First-principles data

| Compound | System | Theory | Remark | Result |
|---|---|---|---|---|
| amorphous SiO2 with 4.1 OH per nm² | loss peak (mostly the bend of OH bonded to Hf and Si) in the infrared difference spectrum (after less before, reacting groups only, field normal to the surface, 20 cm-1 line width) of the step O-H* + O-HfBr3* → (O)2HfBr2* + HBr (earlier: HfBr4 binds at O-H and loses Br as HBr), 1.5 nm² cell | r²SCAN+rVV10 | such values missed their lab check in r2SCAN+rVV10; one small patch, and a learned potential made the glass; the product may have lower forms | vibrational frequency in the harmonic approximation 1205 cm⁻¹ |
| Ru(0001) with hcp-site O at one-quarter-monolayer coverage in a (2×2) arrangement | band of the C-C stretch of CH bonded to two C and Ru (the 3rd highest in wavenumber of 3 such; 3 modes per cell) at the reacting site after the step RuCp2 → C10H9Ru* + H* (RuCp2 dissociates at a C-H bond of a ring), 1.0 nm² cell | r²SCAN+rVV10 | such values missed their lab check in r2SCAN+rVV10; the product may have lower forms | harmonic vibrational frequency (intensity-weighted average) 1112 cm⁻¹; harmonic frequency ω of the deuterated analog (D for H) 1056 cm⁻¹ |